Simulation summary

aragonite (CaCO3), O vacancy defect (Vac_O), site 8d at 0.09 0.03 0.82
functional: r²SCAN with HSE06 band edges
transition level ε(2+/1+) measured from the VBM: 1.78 eV
transition level ε(2+/1+) measured down from the CBM: 4.44 eV
transition level ε(1+/0) measured from the VBM: 2.47 eV
transition level ε(1+/0) measured down from the CBM: 3.75 eV
transition level ε(0/1-) measured from the VBM: 4.94 eV
transition level ε(0/1-) measured down from the CBM: 1.27 eV

V2Bi4O11 in No. 2, Eu dopant on a Bi site (Eu_Bi), site 2i at 0.25 0.47 0.66
functional: r²SCAN with HSE06 band edges
PL band width W(300 K) for hole capture by the -1 state: 0.45 eV